According to PET-OMAD-S (machine-learned potential), monoclinic SnHfO3 (P21/m) has a volume of 14.2 Å³ per atom.
According to BEEF-vdW, orthorhombic YCuZn (Cmcm) (with the lattice vectors of YPdZn) has a D(E) averaged from about 0.2 eV below to about 0.2 eV above EF of 0.693 states/eV per atom.
At the DFT-r2SCAN level, monoclinic Pb3S2Se (C2/c) shows a calculated energy band gap of 0.68 eV.
At the SOGGA level, cubic W3V (Fm-3m) shows a volume of 14.9 Å³ per atom.
At the DFT-HSE06 level, rhombohedral NaBe4P3 (R-3m) (remark: doubtful: it includes the strain energy of another functional's geometry) shows a formation enthalpy of -0.40 eV per atom.
At the DFT-PBEsol level, hexagonal CoSiN2 (P63/mmc) shows a c33 of 671.7 GPa, a c44 of 113.6 GPa, a Poisson's ratio νH in the Hill approximation of 0.325, a longitudinal wave velocity of the polycrystalline aggregate of 8.460 km/s, a polycrystalline shear wave velocity of 4.311 km/s and a θD^el of 682.2 K.
At the DFT-PBEsol level, SrV2PdO8 (P-3) shows a min. optical phonon freq. at Γ (imag. as negative) of 41.11 cm-1, a ⟨ε∞⟩ of 5.899, a n∞ (orientational average) of 2.429 and a linear birefringence (e-ray index minus o-ray index) of -0.265.
At the r²SCAN+rVV10 level, trigonal Sc2AuGa3 (P3m1) shows a D(E) averaged from about 0.2 eV below to about 0.2 eV above EF of 0.227 states/eV per atom.